[r²SCAN+rVV10] single Au atom on freestanding monolayer 1H-WSe2 with one W and three adjacent Se atoms removed from the upper face, binding site reached from above the sheet: Au Bader charge = -0.27 e, Hirshfeld moment on Au = 0.01 μB, N↑ − N↓ = 1 μB, shortest gold–tungsten distance = 2.65 Å, shortest gold–selenium distance = 2.65 Å